Simulation summary

HfCl4 adsorbed on a full inhibitor layer of butylphosphonic acid (bound by BuPO3H2 + OH* → PC4H10O3* + H2O; 4.5 per nm²), less one molecule per cell, on hydroxylated monoclinic ZrO2(-111) with 4.5 bridging OH nm⁻² (lateral cell area: 1.33 nm²) was studied in r2SCAN+rVV10 (remark: a better pose may have been missed; the reference layer relaxed to a lower form), where its smallest separation between an Hf atom of the molecule and an H atom of an inhibitor equals 2.70 Å, its h(Hf) of the precursor above the uppermost heavy atom of the unperturbed layer equals -1.3 Å and its Bader charge of the adsorbate equals 0.02 e.